## tetragonal Ba$_2$SnTiO$_6$ [P4/mmm, #123], +1% biaxial strain in the (110) plane
PBE results
mean electron mass: 0.28 electron masses

## orthorhombic KScTi$_2$O$_6$ [Pmm2, #25]
PBEsol results
remark: doubtful
mean electron mass: 1.35 electron masses

## orthorhombic Ta$_2$O$_5$ [Cmmm, #65], +0.5% biaxial strain in the (100) plane
r²SCAN+rVV10 results
remark: doubtful
mean electron mass: 0.43 electron masses

## cubic ordered AlSb$_{0.25}$As$_{0.75}$ [P$\bar{4}$3m, #215], -3% uniaxial strain along [001]
PBE results
mean electron mass: 0.14 electron masses

## monoclinic ordered Sn$_{0.5}$Si$_{0.5}$O$_2$ [Pc, #7], +3% uniaxial strain along [010]
PBEsol results
mean electron mass: 0.59 electron masses

## tetragonal BaSr$_2$Sn$_3$O$_9$ [P4/mmm, #123], +3% biaxial strain in the (001) plane
PBE results
mean electron mass: 0.13 electron masses

## cubic Rb$_2$MnF$_6$
r²SCAN results
mean electron mass: 3.15 electron masses

## tetragonal AlNbO$_4$ [P$\bar{4}$m2, #115]
PBE results
remark: doubtful
mean electron mass: 0.72 electron masses

## orthorhombic Sr$_2$OBr$_2$ [Cmmm, #65]
LAK results
mean electron mass: 0.50 electron masses

## orthorhombic Ag$_5$PS$_4$Cl$_2$ [Amm2, #38], +3% uniaxial strain along [001], other dimensions held
r²SCAN results
mean electron mass: 0.26 electron masses

## monoclinic ordered Ga$_{0.75}$Al$_{0.25}$N [Pm, #6], -3% biaxial strain in the (001) plane, other dimensions held
PBE results
mean electron mass: 0.23 electron masses

## Bi2InSbSe6 [R3m]
rVV10 results
mean electron mass: 0.21 electron masses

## monoclinic Sc$_2$InAl$_3$Cd$_3$O$_{12}$ [Cm, #8], on the lattice of Sc2InAl3Mg3O12
PBEsol results
mean electron mass: 0.42 electron masses

## rhombohedral LuAl$_3$O$_6$ [R3, #146], -0.8% uniaxial strain along [1-100]
r²SCAN results
mean electron mass: 0.40 electron masses

## monoclinic ZrBr$_4$ [P2/c, #13], +3% biaxial strain in the (001) plane, other dimensions held
optB86b-vdW results
remark: doubtful
mean electron mass: 2.90 electron masses

## tetragonal Sr$_2$TiSnO$_6$ [I4/m, #87]
r²SCAN results
mean electron mass: 0.62 electron masses